Formula; Space group; Method; Mean distance from the Li site to its first shell of neighbours [Å]
In₃Li₅O₄ (indium lithium oxide); Pm, #6; DFT (PBEsol); 1.901